First-principles data

| Compound | Space group | Case | Method | Remark | Average electron effective mass [m0] | expt. |
|---|---|---|---|---|---|---|
| SnPb₂I₆ | #156 | (0001)-plane biaxial strain: +4.5%, cell clamped out of plane | rev-vdW-DF2 | - | 0.41 | - |
| AlIn₃Sc₂N₆ | #8 | (001)-plane biaxial strain: -2.4% | DFT-PBE | - | 0.18 | - |
| Pb3Hf2S7 | I4/mmm | - | DFT (LDA) | - | 0.26 | - |
| TiO₂(B) | - | - | GFN1-xTB (tight binding) | doubtful | 2.44 | TiO2 (anatase, I41/amd): electron mass = 1 m_e (smallest effective mass, slightly oxygen-deficient) |
| SnPbRb₂F₆ | #123 | - | mBJ | - | 0.55 | - |
| In2Ga2AlP5 | C222 | - | DFT-r2SCAN | doubtful | 0.19 | - |
| WSnO₅ | #6 | under +1.5% shear between [001] and [010] | DFT-PBEsol | doubtful: the cells may differ in a second way, such as a distortion that only some of them made, so their differences needn't come from the stated change | 0.53 | - |
| MoWS₃Se | #156 | (0001)-plane biaxial strain: +2.4% | DFT (LDA) | - | 0.36 | - |
| KSbS₂ | #15 | under +1.12% shear between [001] and [010] | DFT-r2SCAN | - | 0.49 | - |
| tetragonal perovskite ZrSrO₃ | - | under uniaxial strain of -1.6% in the [001] direction | BLYP | - | 0.68 | - |
| Pb₇GeO₈ | #8 | in the unit cell of Sn₇GeO₈ | DFT-r2SCAN | - | 0.50 | - |
| GeSi2 | Cm | at 4 GPa | mBJ | doubtful | 0.31 | - |